Computed values

Cd2SnGeAs4 (I-42m) (shear strain of +3% between the [110] and [001] directions) was studied in DFT (LDA), where its calculated band gap equals 0.00 eV.
CuAu5 (C2/m) was studied in DFT-PBEsol, where its volume equals 16.1 Å³ per atom.
Within GW (G₀W₀@r2SCAN), Ba3Mo2O9 (R-3m) is found to have a calculated band gap of 3.62 eV.
ZrGa12 (Fm-3m) was studied in TM, where its volume equals 21.6 Å³ per atom.
Within CAM-B3LYP, MnN2S2 (P-3m1) is found to have a net moment of 0.60 μB per atom.
Sr2BiNbO6 (C2/m) was studied in DFT-PBEsol, where its lowest optical phonon at the zone centre (negative if imaginary) equals -49.00 cm⁻¹.
EuMg2La (Fm-3m) was studied in DFT (LDA), where its density of states within about 0.2 eV of the Fermi level equals 1.313 states/eV per atom, its mean Fermi velocity equals 2.481 10⁵ m/s, its spin polarisation near the Fermi level equals 19.15 % and its largest spin moment on one atom equals 6.732 μB.
Within DFT-HSE06, ZrIrCo4 (F-43m) (under uniaxial strain of +0.5% in the [001] direction) is found to have a net moment of 1.41 μB per atom.
Sc2TiIn (P4/mmm) was studied in LAK, where its volume equals 22.7 Å³ per atom.
Within rev-vdW-DF2, RuPt4Zn (P4/mmm) is found to have a density of states within about 0.2 eV of the Fermi level of 0.833 states/eV per atom.
Within SevenNet-l3i5 (machine-learned potential), Mn6NO (R-3) (remark: not the ground state) is found to have a bulk modulus of 160 GPa.
Within SevenNet-l3i5 (machine-learned potential), AuIn3P2Te2 (P-4m2) is found to have an energy of formation of -0.23 eV per atom.